Formula  Space group  Method  Result
Ni1 Rh4  I4/m, #87  SevenNet-l3i5 (machine-learned potential)  G_Hill 95.57 GPa; polycrystalline Young's modulus (Hill) 255.5 GPa; elastic stiffness constant C11 358.7 GPa; elastic stiffness constant C12 196.6 GPa; elastic stiffness constant C13 225.7 GPa; elastic stiffness constant C33 335.4 GPa
In2AlGa3P4As2  C2  GFN1-xTB (tight binding)  G_Hill 30.33 GPa; polycrystalline Young's modulus (Hill) 79.25 GPa; highest Gamma-point phonon wavenumber of the calculated cell 375.8 cm-1; formation energy referenced to the Imm2 phases of InAl2P2As and InGa2P2As -21.91 meV/atom; Poisson's ratio (Hill) 0.306; theoretical Vickers hardness (Hv, empirical model) 4.580 GPa